Computed values

H-transfer step from adsorbed BHF to the Ir(111) surface, BHF* → BF* + H* / optB88-vdW//rev-vdW-DF2 (remark: not checked against measurements) / reaction energy (each species adsorbed separately) -1.29 eV
amorphous InGaZnO4, Zn atom (neighbours O at 1.97, 2.00, 2.05 and 2.11 Å; nearest metal In at 2.98 Å; 1.86 Å from the defect) at an O vacancy (charge +2; the missing O was bonded to 1 In, 1 Ga and 2 Zn; nearest metals Zn at 1.9 Å, Ga at 2.4 Å, Zn at 2.5 Å, In at 2.6 Å and Ga at 3.4 Å) / r2SCAN ΔSCF (remark: not checked against measurements; a learned potential made the glass; includes a lasting rearrangement of the glass; without the cell's charged background, about 0.2 eV higher per unit of positive charge) / core-level Zn 2p binding-energy shift (relative to its element's mean in the defect-free film) 0.51 eV
5-atom indium nucleus on α-cristobalite SiO$_{2}$(101) bearing 4.9 single (non-geminal) silanols per nm², putative global minimum, unreacted with the surface / rev-vdW-DF2 (remark: the same calculation in r2SCAN+rVV10 missed its lab check; a larger cell may hold a lower, longer shape) / energy to detach one atom as an isolated adatom 1.28 eV
W-decorated Σ5 (210)[001] symmetric tilt GB in face-centred cubic Cu, taking the place of copper atoms, 1.17 solute atoms per square nanometre / r²SCAN / shortest W-Cu distance 2.62 Å / Bader charge of the W solute 0.62 e / expansion normal to the boundary, relative to the clean one 0.05 Å
amorphous In-Ga-Zn-O (In:Ga:Zn = 3:1:1), O atom (bonded to 3 In; 3.20 Å from the defect) at interstitial H (charge -1; as a hydroxyl; nearest metals Ga at 2.3 Å, In at 2.5 Å, In at 2.5 Å, In at 2.8 Å and Ga at 2.9 Å) / LAK on r2SCAN geometries (remark: such values missed their lab check; a learned potential made the glass; it may ionize in a larger cell; metals trap two of the electrons, and in HSE06 such forms are almost never as stable as charge +1; includes a lasting rearrangement of the glass) / quadrupole coupling C_Q of ¹⁷O 4.98 MHz
the reaction MoBr2* → MoBr* + Br* on Mo(321) / harmonic transition-state theory on rev-vdW-DF2 (remark: this method missed its lab check on barriers) / log10 of the forward rate constant in s⁻¹ (200 °C) 11.7 / log10 of the forward rate constant in s⁻¹ (300 °C) 11.8 / log10 of the forward rate constant in s⁻¹ (400 °C) 11.9 / log10 of the backward rate constant in s⁻¹ (300 °C, per site at unit coverages) 9.3
NEt3 adsorbed on bare TiN(100), coverage 0.86 per nm², intact / rev-vdW-DF2 (remark: the same calculation in r2SCAN+rVV10 missed its lab check) / adsorption energy (negative if bound) -0.94 eV
amorphous In-Ga-Zn-O (In:Ga:Zn = 1:4:1), O atom (neighbours Ga at 1.84 Å (which has 4 O), Ga at 1.89 Å (3 O), Zn at 2.14 Å (4 O), Zn at 2.24 Å (5 O); 5.15 Å from the defect) at an O vacancy holding one H (charge 0; as H on metal; the missing O was bonded to 1 In and 3 Ga; nearest metals Ga at 1.8 Å, Ga at 2.0 Å, Ga at 2.4 Å, In at 2.5 Å and Ga at 3.3 Å) / r²SCAN (remark: a learned potential made the glass; this form is never the stable one in HSE06) / net s spin on the atom (in its PAW sphere) 0.004 electrons / net p spin on the atom (in its PAW sphere) 0.051 electrons
H at the coincidence boundary between Ru (0001) and WC-prototype TaN (0001) terminated by Ta, 1.01 nm² of interface per solute atom, surface cell ratio 16:13, relative rotation 13.9°, residual TaN strain 2.2% / 2.2% / RPBE (remark: the same calculation in r2SCAN missed its lab check; an idealized interface, with no sites tried inside the TaN; the conductor would break within itself first) / Rice-Wang change in the work of separation per solute atom (negative if embrittling) (solute on the TaN fracture surface) -1.20 eV
clean (010) face of orthorhombic NiSi (Pnma, shortest axis b), Si atom (bonded to 3 Cl and Si; one of 2 alike) of intact adsorbed Si2Cl6, surface coverage 0.89 nm⁻² / r2SCAN on r2SCAN+rVV10 geometries (remark: the thin slab distorts; the surface is metastable, as it has a lower form; at best metastable, as a reacted form is lower) / Bader charge of Si (ground state) 2.22 e / Bader charge of Si (with the core hole, counting its charge) 1.19 e / adsorbate's gain of Bader electrons with the core hole (which overstates the charge transfer) 0.76
amorphous TiO$_{2}$ with 4.1 OH/nm², tricarbonyl(trimethylenemethane)ruthenium adsorbed on a full inhibitor layer of pyridine (bound by pyridine + H* → C5H6N*; 1.4 per nm²), less one molecule per cell,, surface cell area 1.46 nm² / transition-state theory on ωB97M-V//r2SCAN+rVV10 (remark: not checked against measurements; one patch of a glass that a learned potential made; with estimated vibrations) / Arrhenius activation energy of molecular desorption (250 °C) 0.58 eV / log10 of the rate constant of molecular desorption in s⁻¹ (150 °C) 10.6 / log10 of the rate constant of molecular desorption in s⁻¹ (250 °C) 12.0 / log10 of the rate constant of molecular desorption in s⁻¹ (350 °C) 12.9
H$_{3}$O⁺-promoted hydrolysis of the Si–N bond of the Si3N4 model cluster Si(NH$_{2}$)(OH)$_{2}$-NHSiH$_{3}$ in water, associative pathway, 3 additional explicit waters, etchant concentration 1 mol/L / LC-ωPBE-D3(BJ)/SMD//B3LYP-D4 (remark: this method missed its lab check) / Gibbs energy of the fourth transition state relative to the separated reactants (Si-N breaks, 25 °C) -24.8 kJ/mol / Gibbs energy of the product complex relative to the separated reactants (25 °C) -54.5 kJ/mol